Calculated properties

crystal & system & method & remark & base-10 logarithm of the reverse rate constant (s⁻¹) including zero-point energy at 125 °C & base-10 logarithm of the reverse rate constant (s⁻¹) including zero-point energy at 400 °C \\
\hline
N dangling bond (backed by two Si) near the interface of Si$_3$N$_4$ on Si(001) & 0.1 Å into the Si from interface 2, total charge +1, reaction: N-H → bare N + H in a nearby bond & r2SCAN + transition-state theory with a kT/h prefactor & one path at one site in one model; the products have a lower arrangement; a carrier stays in the bands, so the reacting atoms have another charge; not checked against measurements & 8.8 & 10.7 \\
normal Si-Si linkage near the interface of Si-lattice-matched strained Si$_{0.5}$Ge$_{0.5}$(001) with SiO$_2$ & 1.6 Å into the Si0.5Ge0.5 from interface 1, total charge +1, reaction: Si-H-Si → Si-Si + H on a nearby anion & r2SCAN + transition-state theory with a kT/h prefactor & one path at one site in one model; the products have a lower arrangement; not checked against measurements & 6.3 & 9.2 \\
V_O near the a-HfO$_2$/a-SiO$_2$ interface & 1.2 Å into the amorphous HfO2 from interface 1, total charge +2, reaction: H in the O vacancy + H on a nearby anion → the vacancy + H2 & HISS + transition-state theory with a kT/h prefactor & one path at one site in one model; an end point may not be fully relaxed; may include a change elsewhere in the stack; not checked against measurements & 1.7 & 6.5 \\
Si dangling bond backed by two O and one Si near the SiO$_2$/Si(110) interface & 1.4 Å into the amorphous SiO2 from interface 1, total charge 0, reaction: Si• + H2O → Si-OH + H & HISS + transition-state theory with a kT/h prefactor & one path at one site in one model; the released atom ends up bonded, not free; an end point may not be fully relaxed; more than one step, with one saddle converged; not checked against measurements & -1.2 & 4.8 \\
Si$_4$O$_5$N$_2$/Si(001) interface with a nearby oxygen vacancy & 4.7 Å into the amorphous Si4O5N2 from interface 1, total charge +1, reaction: among the atoms of Si-H-Si, a step that breaks Si-H and forms N-H & HISS + transition-state theory with a kT/h prefactor & one path at one site in one model; a more direct path may be much lower; the products have a lower arrangement; not checked against measurements & -0.1 & 5.5 \\
Si dangling bond (Si₂O back-bonds) near the interface of SiO$_2$ with Si$_{0.75}$Ge$_{0.25}$(001) strained to the Si lattice & 0.7 Å into the Si0.75Ge0.25 from interface 2, total charge 0, reaction: Si-H + H′2 → Si-H′ + HH′ & r2SCAN + transition-state theory with a kT/h prefactor & one path at one site in one model; the products have a lower arrangement; the same calculation in HSE06 missed its lab check & -3.4 & 3.5 \\
threefold-coordinated Si with back bonds to one Ge, one O and one Si near the interface of HfO$_2$/SiO$_2$ on Si-strained Si$_{0.75}$Ge$_{0.25}$(001) & 0.6 Å into the Si0.75Ge0.25 from interface 1, the upper (001) face of Si0.75Ge0.25 against SiO2, total charge +1, reaction: Si-H → bare Si + H in a nearby bond & r2SCAN + transition-state theory with a kT/h prefactor & one path at one site in one model; the same calculation in HSE06 missed its lab check & 4.1 & 7.9 \\
an O vacancy near the interface of amorphous SiO2 on amorphous InGaZnO4 & 1.6 Å into the amorphous SiO2 from interface 1, total charge +2, reaction: H in the O vacancy + H on a nearby anion → the vacancy + H2 & r2SCAN + transition-state theory with a kT/h prefactor & one path at one site in one model; an end point may not be fully relaxed; may include a change elsewhere in the stack; more than one step, with one saddle converged; not checked against measurements & 10.2 & 11.5 \\
oxygen atom at a regular site near the amorphous HfO$_2$/amorphous In$_3$GaZn$_2$O$_8$ interface & 4.0 Å into the amorphous In3GaZn2O8 from interface 1, total charge +1, reaction: O-H → H on another O, sought towards the channel's middle & r2SCAN + transition-state theory with a kT/h prefactor & one path at one site in one model; the products have a lower arrangement; not checked against measurements & 8.3 & 10.4 \\
V_O near the a-HfO$_2$/a-Al$_2$O$_3$ interface & 1.9 Å into the amorphous HfO2 from interface 1, total charge 0, reaction: the O vacancy + H2 → 2 H on its cations & r2SCAN+rVV10 + transition-state theory with a kT/h prefactor & one path at one site in one model; not checked against measurements & -4.4 & 2.9 \\
an O vacancy near the interface of amorphous Al2O3 on amorphous InGaZnO4 & 2.4 Å into the amorphous InGaZnO4 from interface 1, total charge 0, reaction: the O vacancy + H2 → 2 H on its cations & RPBE + transition-state theory with a kT/h prefactor & one path at one site in one model; the H2 is bound to the site; may include a change elsewhere in the stack; not checked against measurements & -4.9 & 2.6 \\
gallium dangling bond back-bonded to three nitrogen atoms near the interface of Al$_2$O$_3$ with the (0001) surface of Al$_{0.25}$Ga$_{0.75}$N & 0.9 Å into the Al0.25Ga0.75N from interface 1, the Ga face, (0001), of Al0.25Ga0.75N against Al2O3, total charge 0, reaction: Ga• + HCl → Ga-Cl + H & r2SCAN + transition-state theory with a kT/h prefactor & one path at one site in one model; the released atom ends up bonded, not free; not checked against measurements & 4.0 & 7.9 \\
oxygen atom at a regular site near the amorphous HfO$_2$/amorphous InGaZn$_4$O$_7$ interface & 6.7 Å into the amorphous InGaZn4O7 from interface 1, total charge +1, reaction: O-H → H on another O, sought towards the channel's middle & HISS + transition-state theory with a kT/h prefactor & one path at one site in one model; not checked against measurements & 10.8 & 11.9 \\
S vacancy near the interface of amorphous HfO$_2$ on single-layer MoS$_2$ & 1.5 Å into the monolayer MoS2 from interface 1, total charge +1, reaction: H in the S vacancy → the vacancy + H on a nearby anion & r2SCAN+rVV10 + transition-state theory with a kT/h prefactor & one path at one site in one model; the products have a lower arrangement; not checked against measurements & -18.8 & -5.6 \\
normal Ga-O bond near the interface of a-Al$_2$O$_3$ on a-InGaZn$_4$O$_7$ & 0.3 Å into the amorphous InGaZn4O7 from interface 1, total charge 0, reaction: Ga-O + H2 → Ga-H + H-O & HISS + transition-state theory with a kT/h prefactor & one path at one site in one model; an end point may not be fully relaxed; the products have a lower arrangement; not checked against measurements & 9.5 & 11.1 \\
As dangling bond with one As, one Ga and one In back-bond near the Al$_2$O$_3$/As-terminated In$_{0.5}$Ga$_{0.5}$As(001) interface & 1.4 Å into the In0.5Ga0.5As from interface 2, the lower As-terminated (001) face of In0.5Ga0.5As against Al2O3, total charge 0, reaction: among the atoms of As• + H2O, a step that breaks O-H and forms As-H & HSE06 + transition-state theory with a kT/h prefactor & one path at one site in one model; a more direct path may be much lower; not checked against measurements & 9.8 & 11.3 \\